formula  space group  case  theory  result
A15 V3Pd  -  [110]–[001] shear strain: +2.4%  r2SCAN meta-GGA  mean NN distance 2.458 Å; shortest V–neighbor distance in the first coordination shell 2.391 Å; distance from vanadium to the furthest atom in its first coordination sphere 2.971 Å
tetragonal Na2Fe2OSe2  I4/mmm  AFM ↑↓↑↓  DFT (PBEsol)  mean NN distance 2.350 Å
monoclinic Sr2CdPBi  P21/m  in the unit cell of Sr2ZnPBi  r2SCAN meta-GGA  mean NN distance 2.706 Å; average first-shell bond length around the Cd site 2.421 Å
monoclinic Ba2LaTaO6  P21/c  (010) biaxial strain, ε∥ = +2.4%, ε⊥ = 0  HSE06 hybrid DFT  mean NN distance 2.211 Å; shortest La–neighbor distance in the first coordination shell 2.408 Å; distance from lanthanum to the furthest atom in its first coordination sphere 2.455 Å
tetragonal ScPt5In2  I4/mmm  (001) biaxial strain, ε∥ = +1.5%, ε⊥ = 0  r2SCAN meta-GGA  mean NN distance 2.832 Å; shortest In–neighbor distance in the first coordination shell 2.820 Å; distance from indium to the furthest atom in its first coordination sphere 2.974 Å
monoclinic Hf5Ti3Ta6  Pm  in the unit cell of Hf5Ti3Mo6  r2SCAN meta-GGA  mean NN distance 2.772 Å; avg. NN distance at the Ta site (14 neighbors) 3.047 Å
monoclinic AlGaTeSSe  Pc  [100]–[010] shear strain: +2.25%  r2SCAN meta-GGA  mean NN distance 2.380 Å; shortest Al–neighbor distance in the first coordination shell 2.270 Å; distance from aluminum to the furthest atom in its first coordination sphere 2.669 Å
AlB2-type yttrium disilicide  -  [1-100]–[11-20] shear strain: +3.38%  r2SCAN meta-GGA  mean NN distance 2.580 Å; shortest Y–neighbor distance in the first coordination shell 3.048 Å; distance from yttrium to the furthest atom in its first coordination sphere 3.122 Å